{"compound": "Au8SnS6", "space_group": "Pna21", "method": "DFT (r2SCAN)", "volume per atom [Å³/atom]": 24.7}